First-principles data

Compound	Symmetry	Method	Remark	Result
monoclinic Fr2ZrW3O12	C2	r²SCAN with HSE06 band edges	only lower bounds	p-type doping limit above the VBM 2.59 eV; n-type pinning energy below the conduction band minimum 0.17 eV
RbOsIrP2	I-4m2	r²SCAN	-	abs(C_Q) for Os 380 MHz; highest-frequency Os NQR line 190 MHz; principal EFG component V_zz at the Ir site 24.6 ×10²¹ V/m²; iridium electric field gradient (EFG) asymmetry parameter 0.00; abs(C_Q) for Ir 486 MHz; highest-frequency Ir NQR line 243 MHz